[r2SCAN meta-GGA] non-crystalline In–Ga–Zn oxide with [In]:[Ga]:[Zn] = 1:3:6, O atom (bonded to 1 Ga and 2 Zn; 3.43 Å from the defect) at an O vacancy (charge +2; the missing O was bonded to 1 Ga and 3 Zn; nearest metals Zn at 2.1 Å, Zn at 2.4 Å, Ga at 2.5 Å, Ga at 2.9 Å and Zn at 3.2 Å) (remark: not checked against measurements; a learned potential made the glass; the structure isn't a minimum in HSE06; includes a lasting rearrangement of the glass; without the cell's charged background, about 0.2 eV higher per unit of positive charge; with the core hole its sign may differ): O 1s BE shift (initial state only) vs. mean O BE of the defect-free film = -0.49 eV, initial-state ΔBE(O 1s) vs. the same atom without the defect = -0.22 eV
[r2SCAN meta-GGA] non-crystalline In–Ga–Zn oxide with [In]:[Ga]:[Zn] = 1:3:2, O atom (bonded to 1 In and 2 Ga; 3.39 Å from the defect) at an O vacancy holding one H (charge -1; as H on metal; the missing O was bonded to 2 In, 1 Ga and 1 Zn; nearest metals Ga at 1.8 Å, In at 1.9 Å, Zn at 2.6 Å, In at 3.0 Å and Ga at 3.6 Å) (remark: not checked against measurements; a learned potential made the glass; it may ionize in a larger cell; metals trap two of the electrons, and in HSE06 such forms are almost never as stable as charge +1; without the cell's charged background, about 0.2 eV higher per unit of positive charge; with the core hole its sign may differ): O 1s BE shift (initial state only) vs. mean O BE of the defect-free film = -0.23 eV, initial-state ΔBE(O 1s) vs. the same atom without the defect = -0.01 eV
[r2SCAN meta-GGA] non-crystalline In–Ga–Zn oxide with [In]:[Ga]:[Zn] = 5:1:6, O atom (bonded to 2 In and 2 Zn; to 2 In and 1 Zn without the defect; 3.82 Å from the defect) at an O vacancy holding one H (charge -1; as H on metal; the missing O was bonded to 2 In and 2 Zn; nearest metals In at 1.6 Å, In at 1.9 Å, In at 2.5 Å, Zn at 2.5 Å and Zn at 2.8 Å) (remark: not checked against measurements; a learned potential made the glass; it may ionize in a larger cell; metals trap two of the electrons, and in HSE06 such forms are almost never as stable as charge +1; includes a lasting rearrangement of the glass; without the cell's charged background, about 0.2 eV higher per unit of positive charge; with the core hole its sign may differ): O 1s BE shift (initial state only) vs. mean O BE of the defect-free film = -0.18 eV, initial-state ΔBE(O 1s) vs. the same atom without the defect = 0.03 eV
[r2SCAN meta-GGA] non-crystalline In–Ga–Zn oxide with [In]:[Ga]:[Zn] = 2:2:1, O atom (bonded to 2 In and 1 Zn; 3.54 Å from the defect) at interstitial H (charge +1; as a hydroxyl; nearest metals Ga at 2.5 Å, Zn at 2.6 Å, In at 2.8 Å, In at 2.8 Å and In at 3.0 Å) (remark: not checked against measurements; a learned potential made the glass; without the cell's charged background, about 0.2 eV higher per unit of positive charge; with the core hole its sign may differ): O 1s BE shift (initial state only) vs. mean O BE of the defect-free film = -0.61 eV, initial-state ΔBE(O 1s) vs. the same atom without the defect = 0.05 eV
[r2SCAN meta-GGA] amorphous In-Ga-Zn oxide (In:Ga:Zn = 2:3:1), O atom (bonded to 1 In, 1 Ga and 2 Zn; 3.72 Å from the defect) at an O vacancy holding one H (charge +1; as H on metal; the missing O was bonded to 1 In, 2 Ga and 1 Zn; nearest metals Ga at 2.0 Å, Ga at 2.2 Å, Zn at 2.2 Å, In at 2.6 Å and Ga at 2.9 Å) (remark: not checked against measurements; a learned potential made the glass; includes a lasting rearrangement of the glass; without the cell's charged background, about 0.2 eV higher per unit of positive charge; with the core hole its sign may differ): O 1s BE shift (initial state only) vs. mean O BE of the defect-free film = 0.92 eV, initial-state ΔBE(O 1s) vs. the same atom without the defect = 0.88 eV
[r2SCAN meta-GGA] amorphous InGaZnO4 (cooled at 3 K/ps), O atom (bonded to 1 In, 1 Ga and 1 Zn; 3.03 Å from the defect) at an O vacancy holding one H (charge -1; as H on metal; the missing O was bonded to 1 In, 1 Ga and 2 Zn; nearest metals Ga at 1.7 Å, Zn at 1.9 Å, In at 2.4 Å, Zn at 2.5 Å and Ga at 3.5 Å) (remark: not checked against measurements; a learned potential made the glass; it may ionize in a larger cell; metals trap two of the electrons, and in HSE06 such forms are almost never as stable as charge +1; without the cell's charged background, about 0.2 eV higher per unit of positive charge; with the core hole its sign may differ): O 1s BE shift (initial state only) vs. mean O BE of the defect-free film = -0.66 eV, initial-state ΔBE(O 1s) vs. the same atom without the defect = -0.37 eV
[r2SCAN meta-GGA] In2O3 with an amorphous structure, O atom (bonded to 3 In; 3.12 Å from the defect) at an O vacancy (charge +2; the missing O was bonded to 4 In; nearest metals In at 2.2 Å, In at 2.3 Å, In at 2.3 Å, In at 2.7 Å and In at 3.6 Å) (remark: not checked against measurements; a learned potential made the glass; includes a lasting rearrangement of the glass; without the cell's charged background, about 0.2 eV higher per unit of positive charge; with the core hole its sign may differ): O 1s BE shift (initial state only) vs. mean O BE of the defect-free film = 0.12 eV, initial-state ΔBE(O 1s) vs. the same atom without the defect = -0.11 eV
[r2SCAN meta-GGA] amorphous In-Ga oxide (In:Ga = 1:5), O atom (bonded to 1 In and 2 Ga; to 2 In and 2 Ga without the defect; 2.40 Å from the defect) at an O vacancy holding two H (charge +2; as one H on metal and a hydroxyl; the missing O was bonded to 1 In and 3 Ga; nearest metals Ga at 1.9 Å, Ga at 2.2 Å, Ga at 2.3 Å, In at 2.5 Å and Ga at 3.6 Å) (remark: not checked against measurements; a learned potential made the glass; without the cell's charged background, about 0.2 eV higher per unit of positive charge; with the core hole its sign may differ): O 1s BE shift (initial state only) vs. mean O BE of the defect-free film = 0.64 eV, initial-state ΔBE(O 1s) vs. the same atom without the defect = 0.34 eV
[r2SCAN meta-GGA] non-crystalline In–Ga–Zn oxide with [In]:[Ga]:[Zn] = 2:1:2, O atom (bonded to 2 In, 1 Ga and 1 Zn; 3.05 Å from the defect) at an O vacancy holding two H (charge 0; as two H on metals; the missing O was bonded to 3 In and 1 Ga; nearest metals Ga at 1.9 Å, In at 2.3 Å, In at 2.6 Å, In at 2.6 Å and Ga at 3.3 Å) (remark: not checked against measurements; a learned potential made the glass; with the core hole its sign may differ): O 1s BE shift (initial state only) vs. mean O BE of the defect-free film = 0.53 eV, initial-state ΔBE(O 1s) vs. the same atom without the defect = 0.12 eV
[r2SCAN meta-GGA] amorphous Ga-Zn oxide (Ga:Zn = 2:1), O atom (bonded to 2 Ga and 1 Zn; 2.98 Å from the defect) at an O vacancy holding two H (charge +2; as one H on metal and a hydroxyl; the missing O was bonded to 3 Ga; nearest metals Ga at 1.6 Å, Ga at 2.0 Å, Ga at 2.7 Å, Ga at 3.4 Å and Ga at 3.4 Å) (remark: not checked against measurements; a learned potential made the glass; includes a lasting rearrangement of the glass; without the cell's charged background, about 0.2 eV higher per unit of positive charge; with the core hole its sign may differ): O 1s BE shift (initial state only) vs. mean O BE of the defect-free film = 0.47 eV, initial-state ΔBE(O 1s) vs. the same atom without the defect = 0.05 eV
[r2SCAN meta-GGA] amorphous In-Ga-Zn oxide (In:Ga:Zn = 1:1:4), O atom (bonded to 2 Ga and 2 Zn; 2.94 Å from the defect) at an O vacancy (charge +2; the missing O was bonded to 1 Ga and 3 Zn; nearest metals Zn at 2.2 Å, Zn at 2.4 Å, Ga at 2.4 Å, Zn at 2.6 Å and Ga at 3.1 Å) (remark: not checked against measurements; a learned potential made the glass; without the cell's charged background, about 0.2 eV higher per unit of positive charge; with the core hole its sign may differ): O 1s BE shift (initial state only) vs. mean O BE of the defect-free film = 0.62 eV, initial-state ΔBE(O 1s) vs. the same atom without the defect = 0.17 eV
[r2SCAN meta-GGA] a-GaZnO (Ga:Zn = 1:1), O atom (bonded to 3 Ga; 2.50 Å from the defect) at an O vacancy holding one H (charge -1; as H on metal; the missing O was bonded to 3 Ga; nearest metals Ga at 1.8 Å, Ga at 1.9 Å, Ga at 2.3 Å, Zn at 3.1 Å and Zn at 3.2 Å) (remark: not checked against measurements; a learned potential made the glass; metals trap two of the electrons, and in HSE06 such forms are almost never as stable as charge +1; without the cell's charged background, about 0.2 eV higher per unit of positive charge; with the core hole its sign may differ): O 1s BE shift (initial state only) vs. mean O BE of the defect-free film = -0.27 eV, initial-state ΔBE(O 1s) vs. the same atom without the defect = 0.00 eV
[r2SCAN meta-GGA] a-InGaO (In:Ga = 1:1), O atom (bonded to 3 In and 1 Ga; 3.19 Å from the defect) at an O vacancy (charge 0; the missing O was bonded to 4 In; nearest metals In at 1.7 Å, In at 2.1 Å, In at 2.5 Å, In at 2.6 Å and Ga at 3.8 Å) (remark: not checked against measurements; a learned potential made the glass; includes a lasting rearrangement of the glass; with the core hole its sign may differ): O 1s BE shift (initial state only) vs. mean O BE of the defect-free film = -0.15 eV, initial-state ΔBE(O 1s) vs. the same atom without the defect = 0.01 eV
[r2SCAN meta-GGA] a-InZnO (In:Zn = 1:1), O atom (bonded to 3 In and 1 Zn; 3.96 Å from the defect) at an O vacancy (charge +2; the missing O was bonded to 3 In and 2 Zn; nearest metals In at 2.0 Å, In at 2.4 Å, Zn at 2.5 Å, Zn at 2.7 Å and In at 2.7 Å) (remark: not checked against measurements; a learned potential made the glass; without the cell's charged background, about 0.2 eV higher per unit of positive charge; with the core hole its sign may differ): O 1s BE shift (initial state only) vs. mean O BE of the defect-free film = -0.22 eV, initial-state ΔBE(O 1s) vs. the same atom without the defect = 0.01 eV
[r2SCAN meta-GGA] a-InGaO (In:Ga = 1:2), O atom (bonded to 1 In and 3 Ga; 2.34 Å from the defect) at an O vacancy holding one H (charge +1; as H on metal; the missing O was bonded to 1 In and 3 Ga; nearest metals Ga at 2.1 Å, Ga at 2.1 Å, In at 2.2 Å, Ga at 2.4 Å and Ga at 3.2 Å) (remark: not checked against measurements; a learned potential made the glass; without the cell's charged background, about 0.2 eV higher per unit of positive charge; with the core hole its sign may differ): O 1s BE shift (initial state only) vs. mean O BE of the defect-free film = 0.45 eV, initial-state ΔBE(O 1s) vs. the same atom without the defect = 0.53 eV
[r2SCAN meta-GGA] amorphous In-Zn oxide (In:Zn = 1:2), O atom (bonded to 2 In and 2 Zn; 2.65 Å from the defect) at interstitial H (charge -1; as H on metal; nearest metals Zn at 1.5 Å, In at 2.2 Å, Zn at 2.5 Å, In at 2.6 Å and Zn at 2.8 Å) (remark: not checked against measurements; a learned potential made the glass; usually not the lowest form at this charge; includes a lasting rearrangement of the glass; without the cell's charged background, about 0.2 eV higher per unit of positive charge; with the core hole its sign may differ): O 1s BE shift (initial state only) vs. mean O BE of the defect-free film = 0.03 eV, initial-state ΔBE(O 1s) vs. the same atom without the defect = -0.09 eV